DFT results

Formula & Space group & Case & Functional & Remark & Result & expt. \\
\hline
ZrPdIn$_2$ & P4/mmm, #123 & - & r²SCAN & - & lattice constant a 3.240 Å; lattice constant c 7.494 Å; density 9.020 g/cm³; mean distance to the nearest neighbour 2.893 Å; mean distance from Pd to its 8 nearest neighbours 2.821 Å & - \\
Hf$_2$RhNiCu$_2$Al$_2$ & P$\bar{4}$m2, #115 & point defect Pd$_{Rh}$, 1-in-4 replacement & r²SCAN & - & lattice constant a 4.361 Å; lattice constant c 6.187 Å; mean distance from the doped site to its 8 nearest neighbours 2.710 Å; change in volume per atom 0.298 % & - \\
ordered Mg$_{0.5}$Cd$_{0.5}$S$_{0.75}$Te$_{0.25}$ & R3m, #160 & - & HSE06 & - & lattice constant a 4.214 Å; lattice constant c 41.50 Å; density 3.881 g/cm³; mean distance to the nearest neighbour 2.537 Å; shortest distance between two atoms 2.445 Å & - \\
TiMo$_3$S$_2$Te$_6$ & P3m1, #156 & - & r2SCAN+rVV10 & - & lattice constant a 3.477 Å; lattice constant c 27.40 Å & - \\
Sn$_3$Se$_4$ & R$\bar{3}$m, #166 & - & r2SCAN+rVV10 & - & lattice constant a 4.040 Å; lattice constant c 39.30 Å & - \\
Ti2Sn & P63/mmc & Lu substituting for Ti (11-fold site), 8.33% Lu & r²SCAN & - & lattice constant a 4.778 Å; lattice constant c 5.681 Å; mean distance from the doped site to its 11 nearest neighbours 3.018 Å; change in volume per atom 3.164 % & - \\
delafossite CuAlO$_2$ & R$\bar{3}$m, #166 & point defect H$_{O}$, 1-in-14 replacement & r²SCAN & - & lattice constant a 2.838 Å; lattice constant c 17.11 Å; mean distance from the doped site to its 4 nearest neighbours 1.949 Å; change in volume per atom 0.461 % & - \\
MgZrO$_3$ & R$\bar{3}$, #148 & point defect Al$_{Mg}$, 1-in-8 replacement & r²SCAN & - & lattice constant a 5.324 Å; lattice constant c 13.91 Å; mean distance from the doped site to its 6 nearest neighbours 1.976 Å; change in volume per atom -1.907 % & - \\
CsYZnSe$_3$ & Cmcm, #63 & point defect Bi$_{Se}$ (4-fold site), 1-in-18 replacement & r²SCAN & - & lattice constant a 4.178 Å; lattice constant b 16.36 Å; lattice constant c 10.97 Å; mean distance from the doped site to its 4 nearest neighbours 2.934 Å; change in volume per atom 2.190 % & - \\
HfNbAg & - & (100)-cut slab, thickness t ≈ 8 Å & PBEsol & - & lattice constant a 3.381 Å; lattice constant b 9.622 Å; mean distance to the nearest neighbour 2.785 Å; height between the outermost atoms 6.915 Å & - \\
ordered Hf$_{0.5}$Zr$_{0.5}$STe & P2/m, #10 & - & r2SCAN+D3(BJ) & - & lattice constant a 6.540 Å; lattice constant b 3.794 Å; lattice constant c 6.548 Å; density 6.062 g/cm³; mean distance to the nearest neighbour 2.654 Å; β of the conventional cell 96.67 ° & - \\
V$_4$AuAlC$_2$ & P$\bar{6}$m2, #187 & - & r²SCAN & - & lattice constant a 2.916 Å; lattice constant c 13.16 Å; density 7.741 g/cm³; mean distance to the nearest neighbour 2.194 Å; shortest distance between two atoms 1.996 Å & - \\
Ca2Pd3Si & R-3m & - & r²SCAN & - & lattice constant a 5.602 Å; lattice constant c 12.04 Å & - \\
LaTa$_2$Fe$_3$ & P4/mmm, #123 & - & r²SCAN & - & lattice constant a 3.056 Å; lattice constant c 10.31 Å; density 11.53 g/cm³; mean distance to the nearest neighbour 2.623 Å; shortest distance between two atoms 2.502 Å & - \\
Nb2Mo3Se10 & - & Ta substituting for Nb (site 2 of 2) in a sheet, 1 in 4 & PBEsol & - & lattice constant a 3.331 Å; lattice constant b 14.51 Å; height between the outermost atoms 3.404 Å; mean distance from the doped site to its 6 nearest neighbours 2.567 Å; change in area per atom 0.010 % & - \\
PdPtAs$_4$ & P2$_1$/c, #14 & - & r²SCAN & - & lattice constant a 6.019 Å; lattice constant b 6.017 Å; lattice constant c 6.017 Å; density 9.162 g/cm³; mean distance to the nearest neighbour 2.449 Å; β of the conventional cell 90.12 ° & - \\
WMo3 & Pm-3n & - & r²SCAN & - & lattice constant a 5.035 Å & - \\
YSc$_2$Pd$_4$In & R$\bar{3}$m, #166 & point defect Hf$_{Y}$, 1-in-4 replacement & PBEsol & - & lattice constant a 4.668 Å; lattice constant c 22.82 Å; mean distance from the doped site to its 8 nearest neighbours 2.737 Å; change in volume per atom -0.837 % & - \\
Y$_6$FeTe$_2$ & P$\bar{6}$2m, #189 & point defect Cl$_{Te}$, 1-in-6 replacement & r²SCAN & - & lattice constant a 8.343 Å; lattice constant c 4.055 Å; mean distance from the doped site to its 9 nearest neighbours 3.349 Å; change in volume per atom -0.113 % & - \\
In$_3$Ga$_4$AsSb$_6$ & Cm, #8 & point defect Ge$_{Sb}$ (site 1 of 6), 1-in-18 replacement & r²SCAN & - & lattice constant a 7.626 Å; lattice constant b 4.395 Å; lattice constant c 25.45 Å; mean distance from the doped site to its 4 nearest neighbours 2.547 Å; change in volume per atom -1.194 % & - \\
ordered Cd$_{0.125}$Zn$_{0.875}$S$_{0.875}$Se$_{0.125}$ & Pm, #6 & - & HSE06 & - & lattice constant a 6.758 Å; lattice constant b 3.886 Å; lattice constant c 12.79 Å & - \\
W3P & I-42m & Se substituting for P, 25% Se & r²SCAN & - & lattice constant a 9.871 Å; lattice constant c 4.857 Å; mean distance from the doped site to its 8 nearest neighbours 2.534 Å; change in volume per atom 1.699 % & - \\
Au$_6$CuInSn$_8$ & P$\bar{3}$m1, #164 & point defect Bi$_{Sn}$ (site 2 of 4), 1-in-24 replacement & r²SCAN & - & lattice constant a 4.282 Å; lattice constant c 23.84 Å; mean distance from the doped site to its 6 nearest neighbours 2.957 Å; change in volume per atom 0.533 % & - \\
Cd$_3$Hg$_2$ZnSe$_6$ & Pm, #6 & point defect As$_{Se}$ (site 5 of 6), 1-in-12 replacement & r²SCAN & - & lattice constant a 7.402 Å; lattice constant b 4.256 Å; lattice constant c 10.60 Å; mean distance from the doped site to its 4 nearest neighbours 2.577 Å; change in volume per atom -0.481 % & - \\
NbMoSeTe3 & P3m1 & V substituting for Nb, 1 in 4 & r2SCAN+rVV10 & - & lattice constant a 3.553 Å; lattice constant c 13.83 Å; mean distance from the doped site to its 6 nearest neighbours 2.652 Å; change in volume per atom -0.692 % & - \\
Ti$_4$N & Cmmm, #65 & point defect O$_{N}$, 1-in-6 replacement & r²SCAN & - & lattice constant a 6.924 Å; lattice constant b 6.971 Å; lattice constant c 3.014 Å; mean distance from the doped site to its 6 nearest neighbours 2.088 Å; change in volume per atom -0.215 % & - \\
Cu$_2$CdGeS$_2$Se$_2$ & C2, #5 & - & r²SCAN & - & lattice constant a 12.09 Å; lattice constant b 5.629 Å; lattice constant c 5.641 Å & - \\
ordered HgS$_{0.2}$Se$_{0.2}$Te$_{0.6}$ & Cm, #8 & point defect Bi$_{Te}$ (site 3 of 3), 1-in-9 replacement & PBEsol & - & lattice constant a 7.718 Å; lattice constant b 4.469 Å; lattice constant c 18.59 Å; mean distance from the doped site to its 4 nearest neighbours 2.794 Å; change in volume per atom 0.482 % & - \\
NbAu$_2$ & P6/mmm, #191 & point defect W$_{Nb}$, 1-in-9 replacement & r²SCAN & - & lattice constant a 4.656 Å; lattice constant c 2.741 Å; mean distance from the doped site to its 14 nearest neighbours 2.967 Å; change in volume per atom -0.344 % & - \\
CsCu$_4$S$_3$ & P4/mmm, #123 & - & r²SCAN & - & lattice constant a 3.942 Å; lattice constant c 9.705 Å & a = 3.975, c = 9.689 Å \\
ordered In$_{0.75}$Ga$_{0.25}$Se & R3m, #160 & point defect Sn$_{In}$ (site 2 of 3), 1-in-12 replacement & r2SCAN+D3(BJ) & - & lattice constant a 3.965 Å; lattice constant c 50.22 Å; mean distance from the doped site to its 4 nearest neighbours 2.756 Å; change in volume per atom 0.784 % & - \\
AgCrP2S6 & P2/c & Hg substituting for Ag, 1 in 4 & r2SCAN+rVV10 & not the ground state & lattice constant a 6.757 Å; lattice constant b 10.61 Å; lattice constant c 5.916 Å; mean distance from the doped site to its 6 nearest neighbours 2.792 Å; change in volume per atom -0.119 % & - \\